Simulation summary

Compound; Case; Theory; Remark; Distance from the attacked Sn to the leaving O [Å]; Distance from the attacked Sn to the molecule's N [Å]; Distance from the molecule's N to the transferred H [Å]; Distance from the leaving O to the transferred H [Å]
ZnSnO3 in the amorphous state; reaction Sn-O + NH3 → Sn-NH2 + H-O of one molecule with one Sn-O bond, transition state, typical 2.03 Å bond, attacked Sn [6 O], leaving O [1 Zn, 2 Sn, 106° and 128° to the bond]; r²SCAN+rVV10; "a learned potential made the glass; other bonds change too; a higher saddle may lie on the way"; 2.97; 2.08; 1.45; 1.03